First-principles data

Crystal  Method  Remark  Result
SrxPb1−xTiO3 (x = 0.5)/LaAlxLu1−xO3 (x = 0.75) heterostructure on a (001) SrTiO3 substrate  a dielectric-dependent hybrid + spin-orbit coupling  -  band offset VBM(Sr0.5Pb0.5TiO3) − VBM(LaAl0.75Lu0.25O3) 0.803 eV; calculated band gap of Sr0.5Pb0.5TiO3 2.535 eV; calculated band gap of LaAl0.75Lu0.25O3 6.045 eV
β-(AlxGa1−x)2O3 (x = 0.375)/β-AlxIn1−xGaO3 (x = 0.75) heterostructure on a (001) β-Al0.75In0.25GaO3 substrate  a dielectric-dependent hybrid + spin-orbit coupling  this method failed a lab check: barrier for holes  band offset VBM(β-Al0.75Ga1.25O3) − VBM(β-Al0.75In0.25GaO3) -0.010 eV
β-Al1.5Ga0.5O3/β-Al0.5Ga1.5O3 on β-Al0.25Ga1.75O3(010)  a dielectric-dependent hybrid + spin-orbit coupling  this method failed a lab check: barrier for holes  band offset VBM(β-Al1.5Ga0.5O3) − VBM(β-Al0.5Ga1.5O3) -0.199 eV
BiScO3/KNbO3 heterostructure on a (001) BiScO3 substrate  a dielectric-dependent hybrid + spin-orbit coupling  -  band offset VBM(BiScO3) − VBM(KNbO3) 0.473 eV; calculated band gap of BiScO3 3.488 eV; calculated band gap of KNbO3 2.833 eV
AlxGa1−xN (x = 0.3125)/AlxGa1−xN (x = 0.9375) heterostructure on a (0001) GaN substrate  HSE06 + spin-orbit coupling  this method failed a lab check: barrier for holes  band offset VBM(Al0.3125Ga0.6875N) − VBM(Al0.9375Ga0.0625N) 0.248 eV
BiScO3/CaZr0.5Ti0.5O3 on BiScO3(001)  a dielectric-dependent hybrid + spin-orbit coupling  -  band offset VBM(BiScO3) − VBM(CaZr0.5Ti0.5O3) 0.984 eV; calculated band gap of BiScO3 3.488 eV; calculated band gap of CaZr0.5Ti0.5O3 4.654 eV
La0.5Bi0.5Sc0.5In0.5O3/Ba0.5Ca0.5Hf0.5Sn0.5O3 heterostructure on a (001) Ba0.5Ca0.5Hf0.5Sn0.5O3 substrate  a dielectric-dependent hybrid + spin-orbit coupling  -  band offset VBM(La0.5Bi0.5Sc0.5In0.5O3) − VBM(Ba0.5Ca0.5Hf0.5Sn0.5O3) 1.479 eV; calculated band gap of La0.5Bi0.5Sc0.5In0.5O3 4.028 eV; calculated band gap of Ba0.5Ca0.5Hf0.5Sn0.5O3 6.574 eV
KTaO3/CaTiO3 heterostructure on a (001) SrTiO3 substrate  a dielectric-dependent hybrid + spin-orbit coupling  -  band offset VBM(KTaO3) − VBM(CaTiO3) -0.247 eV; calculated band gap of KTaO3 3.854 eV; calculated band gap of CaTiO3 3.834 eV
BaTiO3/LaGaO3 heterostructure on a (001) LaGaO3 substrate  a dielectric-dependent hybrid + spin-orbit coupling  -  band offset VBM(BaTiO3) − VBM(LaGaO3) 0.365 eV; calculated band gap of BaTiO3 3.202 eV; calculated band gap of LaGaO3 5.822 eV
InxAl1−xAs (x = 0.125)/Si1−xGex (x = 0.875) heterostructure on a (110) Ge substrate  HSE06 + spin-orbit coupling  -  band offset VBM(In0.125Al0.875As) − VBM(Si0.125Ge0.875) -0.982 eV; calculated band gap of In0.125Al0.875As 1.811 eV; calculated band gap of Si0.125Ge0.875 0.767 eV
KNbO3/SrTiO3 heterostructure on a (001) KNbO3 substrate  a dielectric-dependent hybrid + spin-orbit coupling  -  band offset VBM(KNbO3) − VBM(SrTiO3) -0.169 eV; calculated band gap of KNbO3 2.889 eV; calculated band gap of SrTiO3 3.355 eV
β-Al0.25In0.5Ga1.25O3/β-(AlxGa1−x)2O3 (x = 0.625) heterostructure on a (010) β-Ga2O3 substrate  a dielectric-dependent hybrid + spin-orbit coupling  this method failed a lab check: barrier for holes  band offset VBM(β-Al0.25In0.5Ga1.25O3) − VBM(β-Al1.25Ga0.75O3) 0.212 eV
BaSnxGe1−xO3 (x = 0.5)/SrZrxHf1−xO3 (x = 0.75) heterostructure on a (001) BaSn0.5Ge0.5O3 substrate  a dielectric-dependent hybrid + spin-orbit coupling  -  band offset VBM(BaSn0.5Ge0.5O3) − VBM(SrZr0.75Hf0.25O3) 0.313 eV; calculated band gap of BaSn0.5Ge0.5O3 2.042 eV; calculated band gap of SrZr0.75Hf0.25O3 5.986 eV
Al0.0625Ga0.9375N/In0.25Al0.3125Ga0.4375N on GaN(0001)  HSE06 + spin-orbit coupling  this method failed a lab check: barrier for holes  band offset VBM(Al0.0625Ga0.9375N) − VBM(In0.25Al0.3125Ga0.4375N) -0.051 eV
Hg0.1875Cd0.8125S0.5Se0.5/InxAl1−xAs (x = 0.8125) heterostructure on a (110) In0.8125Al0.1875As substrate  HSE06 + spin-orbit coupling  -  band offset VBM(Hg0.1875Cd0.8125S0.5Se0.5) − VBM(In0.8125Al0.1875As) -0.782 eV; calculated band gap of Hg0.1875Cd0.8125S0.5Se0.5 1.331 eV; calculated band gap of In0.8125Al0.1875As 0.715 eV
In0.5Al0.5As0.3125P0.6875/Ge heterostructure on a (110) MgS substrate  HSE06 + spin-orbit coupling  -  band offset VBM(In0.5Al0.5As0.3125P0.6875) − VBM(Ge) -1.034 eV; calculated band gap of In0.5Al0.5As0.3125P0.6875 1.868 eV; calculated band gap of Ge 0.713 eV
KxNa1−xTaO3 (x = 0.5)/AgTaO3 heterostructure on a (001) GdScO3 substrate  a dielectric-dependent hybrid + spin-orbit coupling  -  band offset VBM(K0.5Na0.5TaO3) − VBM(AgTaO3) -0.690 eV; calculated band gap of K0.5Na0.5TaO3 3.912 eV; calculated band gap of AgTaO3 3.280 eV
InxAl1−xP (x = 0.375)/MgS1−xSex (x = 0.3125) heterostructure on a (110) Ge substrate  HSE06 + spin-orbit coupling  -  band offset VBM(In0.375Al0.625P) − VBM(MgS0.6875Se0.3125) 1.477 eV; calculated band gap of In0.375Al0.625P 2.193 eV; calculated band gap of MgS0.6875Se0.3125 3.992 eV
Cd0.875Mg0.125S0.875Te0.125/In0.1875Al0.8125P0.5Sb0.5 on InP(110)  HSE06 + spin-orbit coupling  -  band offset VBM(Cd0.875Mg0.125S0.875Te0.125) − VBM(In0.1875Al0.8125P0.5Sb0.5) -1.022 eV; calculated band gap of Cd0.875Mg0.125S0.875Te0.125 1.824 eV; calculated band gap of In0.1875Al0.8125P0.5Sb0.5 1.513 eV
Y0.5Bi0.5ScO3/Sr0.5Ca0.5Zr0.5Ti0.5O3 on Sr0.5Ca0.5Zr0.5Ti0.5O3(001)  a dielectric-dependent hybrid + spin-orbit coupling  -  band offset VBM(Y0.5Bi0.5ScO3) − VBM(Sr0.5Ca0.5Zr0.5Ti0.5O3) 1.192 eV; calculated band gap of Y0.5Bi0.5ScO3 4.195 eV; calculated band gap of Sr0.5Ca0.5Zr0.5Ti0.5O3 4.692 eV
β-Al1.25In0.25Ga0.5O3/β-(AlxGa1−x)2O3 (x = 0.375) heterostructure on a (010) β-Al0.75Ga1.25O3 substrate  a dielectric-dependent hybrid + spin-orbit coupling  this method failed a lab check: barrier for holes  band offset VBM(β-Al1.25In0.25Ga0.5O3) − VBM(β-Al0.75Ga1.25O3) -0.159 eV
GaP1−xSbx (x = 0.6875)/InxAl1−xAs (x = 0.4375) heterostructure on a (001) InP substrate  HSE06 + spin-orbit coupling  -  band offset VBM(GaP0.3125Sb0.6875) − VBM(In0.4375Al0.5625As) 0.775 eV; calculated band gap of In0.4375Al0.5625As 1.528 eV
LaxBi1−xInO3 (x = 0.5)/LaInxLu1−xO3 (x = 0.5) heterostructure on a (001) LaIn0.5Lu0.5O3 substrate  a dielectric-dependent hybrid + spin-orbit coupling  -  band offset VBM(La0.5Bi0.5InO3) − VBM(LaIn0.5Lu0.5O3) 0.260 eV; calculated band gap of La0.5Bi0.5InO3 3.960 eV; calculated band gap of LaIn0.5Lu0.5O3 5.838 eV
β-Al0.25In0.25Ga1.5O3/β-AlInxGa1−xO3 (x = 0.25) heterostructure on a (001) β-Ga2O3 substrate  a dielectric-dependent hybrid + spin-orbit coupling  this method failed a lab check: barrier for holes  band offset VBM(β-Al0.25In0.25Ga1.5O3) − VBM(β-AlIn0.25Ga0.75O3) 0.134 eV